Computed values

| crystal | case | method | result |
|---|---|---|---|
| gaseous XeF2⁻ | doublet, anion of: xenon difluoride | ωB97X-D3(BJ) | r(Xe-F) (center to ligand) 2.429 Å; ∠F–Xe–F 180 ° |
| gaseous XeF2 | - | PBE0-D3(BJ) | Xe-L bond length (L bound through F) 1.975 Å; intrinsic atomic orbital charge on the central Xe 1.23 e; q(Xe) of the central atom from Bader analysis 1.25 e |